Simulation summary

Crystal, Space group, Case, Theory, Net spin moment of the cell [μB], Largest spin moment on one atom [μB]
BaAl2S2Se2, Cccm, "As substituting for S, 1 in 8", PBEsol+D3, 1, 0.623
ThNF (thorium nitride fluoride), "R3̄m, #166", "Ta-for-Th substitution, substitution level 1/8", MGGAC, 0.998, 0.087